Calculated properties

At the DFT (r2SCAN) level, CoIr2 (space group Immm) shows a mean formation energy of a set of vacancies of 1.81 eV.
At the PBEsol against the same mixture relaxed again level, Ti2C (space group P-3m1) (compare: mixture) shows a PBEsol energy relative to the mixture of competing phases of 56 meV per atom.
At the HSE06+D3 level, BiTi6S13Br (space group R3) shows an average volume per atom of 21.5 Å3/atom.
At the DFT (r2SCAN) level, inverse spinel CuFe2O4 (space group Imma) shows a magnetization M of 0.14 μB per atom. When CuFe2O4 (spinel) is measured, the saturation moment per atom is 0.186 μB.
At the DFT (r2SCAN) level, Pd2GaGe(0 1 1) surface (space group P2_1/m) shows an electron work function of 4.40 eV.
According to r²SCAN+rVV10, Cs3ScTe3 (space group C2/m) has an average volume per atom of 48.7 Å3/atom.
According to DFT (r2SCAN), CuBeAlSiPN5 (space group C222_1) has a formation energy of -0.97 eV/atom.
At the hybrid DFT (HSE06) level, Tl3InZr2O10 (space group Pmc21) shows a computed minimum direct energy gap of 1.86 eV and a computed E_g (with SOC) of 1.69 eV.
At the hybrid DFT (HSE06) level, Li6TaSb17O48 (space group C2/m) shows a computed band gap E_g of 2.58 eV.
According to r²SCAN+U, Li4CoFe3O8 (space group Pmma) has a volumetric mass density of 4.37 g/cm^3 and an E_hull (compound itself excluded from the hull) of 62 meV per atom.
According to r²SCAN+rVV10, Ti12GeW2O32 (space group C2) has a formation energy of -3.07 eV/atom.
According to G0W0 from r²SCAN (with r²SCAN's spin-orbit coupling added), ZnGeO3 (space group C2/c) has a computed min. direct gap (G0W0, incl. SOC) of 4.75 eV and a computed G₀W₀+SOC gap difference E_g(direct) − E_g(fundamental) of 0.16 eV.
At the DFT (r2SCAN) level, InAsO3(0 0 1) surface (space group Pnma) shows an IP of 6.30 eV.
At the r²SCAN+rVV10 level, HfMoCo2Si2 (space group Pmn21) shows a B_0 of 232 GPa.
At the r²SCAN+rVV10 level, Na2Hf8C7O2 (space group R-3m) shows a volumetric mass density of 10.44 g/cm^3, an E_hull (compound itself excluded from the hull) of 24 meV per atom, an E_coh per atom of 7.51 eV/atom and a N(E_F) of 0.18 per eV per atom.
At the DFT (r2SCAN) level, Cs20IrAs3S16F8 (space group C2) shows a volumetric mass density of 3.61 g/cm^3, an E_hull (compound itself excluded from the hull) of 72 meV per atom and an E_coh per atom of 3.33 eV/atom.
According to DFT (r2SCAN), Y4HfN5 (space group I4/m) has a formation energy of -1.97 eV/atom.
At the DFT (r2SCAN) level, CsFe14Co12Ga4 (space group P4/mmm) shows a volumetric mass density of 7.33 g/cm^3, an E_hull (compound itself excluded from the hull) of 78 meV per atom, an E_coh per atom of 4.46 eV/atom and a N(E_F) of 0.56 per eV per atom.
According to DFT (r2SCAN), Zr5Hg2Tl2C2N2 (space group P-3m1) has a magnetization M of 0.00 μB per atom.
At the r²SCAN+rVV10 level, VO2F(1 2 0) surface (space group P2_12_12_1) shows a specific surface energy of 0.45 J/m^2.
According to r²SCAN+rVV10, Ag2BeSiSe2S2 (space group Pc) has an effective hole mass m_h* along the direction of largest mass of 1.89 m₀, a separation ΔE between the top valence band and the next lower band at the hole band edge of 0.32 eV, a minimum VB1–VB2 splitting over states near the VBM of 0.00 eV and a depth of the highest opposite-spin valence state below the valence band maximum of 0.00 eV.
At the HSEsol level, Ge2TeSe (space group R3m) shows a computed minimum direct energy gap of 1.00 eV, a computed E_g (with SOC) of 0.28 eV, a volumetric mass density of 5.64 g/cm^3 and an E_hull (compound itself excluded from the hull) of 14 meV per atom.
According to DFT (r2SCAN), Mn6Ga2Al5Sn (space group P4/nmm) has a magnetization M of 0.00 μB per atom.
According to DFT (r2SCAN), Nd3Y2Ge3(0001) surface (space group P6_3/mcm) has an electron work function of 2.44 eV.